Simulation summary

crystal & space group & system & method & lowest optical phonon at the zone centre (negative if imaginary) [cm⁻¹] \\
\hline
Mg2TiGeO6 & R3 & - & MACE-MPA-0 (machine-learned potential) & 195.7 \\
t-Te & - & -1.5% biaxial strain in the (10-10) plane & DFT (LDA) & 76.70 \\